DFT results

Crystal, Symmetry, Case, Theory, Remark, Result
(11-20)-oriented BaSrIrGa surface, R3m, 6.5 Å thick layer, PBEsol, -, density of states within about 0.2 eV of the Fermi level 0.807 states/eV per atom
(11-20)-oriented Pt3Cu surface, R-3m, 6.8 Å thick layer, HSE06, -, density of states within about 0.2 eV of the Fermi level 0.491 states/eV per atom
(100)-oriented ScTi2PtN surface, I4/mcm, 8.5 Å thick layer, optB88-vdW, -, density of states within about 0.2 eV of the Fermi level 0.703 states/eV per atom
(010)-oriented Pt2GeSi2 surface, P2_1/m, 3.6 Å thick layer, PBEsol, doubtful, density of states within about 0.2 eV of the Fermi level 0.305 states/eV per atom
TiPt3, I4/mmm, -, OFR2, -, density of states within about 0.2 eV of the Fermi level 0.578 states/eV per atom; mean Fermi velocity 3.539 10⁵ m/s
(110)-oriented MoCo8 surface, I4/mmm, 15.8 Å thick layer, PBEsol, -, density of states within about 0.2 eV of the Fermi level 1.303 states/eV per atom; spin polarisation near the Fermi level -56.00 %; largest spin moment on one atom 1.492 μB
ScHfCo2, P4/mmm, -, LDA, -, density of states within about 0.2 eV of the Fermi level 0.936 states/eV per atom; mean Fermi velocity 3.370 10⁵ m/s; largest spin moment on one atom 0.002 μB
Ir3Rh2, I4/mmm, "(110) surface, 7.6 Å film", HSE06, -, density of states within about 0.2 eV of the Fermi level 1.233 states/eV per atom
(110)-oriented Ti2InGa surface, P4/mmm, 6.1 Å thick layer, r2SCAN+D3(BJ), -, density of states within about 0.2 eV of the Fermi level 1.143 states/eV per atom
BaPt2AsSb, P2_1/m, -, r2SCAN+rVV10, doubtful, density of states within about 0.2 eV of the Fermi level 0.457 states/eV per atom
(010)-oriented TiMo3 surface, Immm, 6.6 Å thick layer, HSE06, -, density of states within about 0.2 eV of the Fermi level 0.991 states/eV per atom
(10-10)-oriented Pd6SiSb2 surface, P-62m, 6.0 Å thick layer, PBEsol, -, density of states within about 0.2 eV of the Fermi level 0.481 states/eV per atom
(101)-oriented Nb2Si surface, I4/mcm, 7.8 Å thick layer, TASK, -, density of states within about 0.2 eV of the Fermi level 0.684 states/eV per atom
LaRuGe, P4/nmm, -, LDA, -, density of states within about 0.2 eV of the Fermi level 0.783 states/eV per atom
Zr2MoSi6, C222, "(001) surface, 6.7 Å film", PBEsol, -, density of states within about 0.2 eV of the Fermi level 0.650 states/eV per atom
(001)-oriented VCr3 surface, Cmcm, 8.1 Å thick layer, WC, -, density of states within about 0.2 eV of the Fermi level 0.974 states/eV per atom
(100)-oriented CaCoNiGe2 surface, I-4m2, 5.9 Å thick layer, r2SCAN, doubtful, density of states within about 0.2 eV of the Fermi level 0.380 states/eV per atom; spin polarisation near the Fermi level -5.94 %; largest spin moment on one atom 1.301 μB
(110)-oriented MnAuCuAl surface, F-43m, 6.5 Å thick layer, LDA, -, density of states within about 0.2 eV of the Fermi level 0.454 states/eV per atom; largest spin moment on one atom 3.908 μB
(001)-oriented Pd8InGa2 surface, Immm, 18.2 Å thick layer, r2SCAN+SOC, -, density of states within about 0.2 eV of the Fermi level 0.369 states/eV per atom
AgNiS2, P63/mmc, -, PBEsol, -, density of states within about 0.2 eV of the Fermi level 0.605 states/eV per atom
MgPd2Ag6, C2/m, "(100) surface, 11.5 Å film", SOGGA, doubtful, density of states within about 0.2 eV of the Fermi level 0.345 states/eV per atom
Ga4AlPSb4, R3m, -, HSE06, -, density of states within about 0.2 eV of the Fermi level 0.021 states/eV per atom
(100)-oriented BaCuSn surface, P4/nmm, 11.7 Å thick layer, LDA, doubtful, density of states within about 0.2 eV of the Fermi level 0.523 states/eV per atom
Hf2Ni4ZnAl, P-3m1, -, LDA, -, density of states within about 0.2 eV of the Fermi level 0.649 states/eV per atom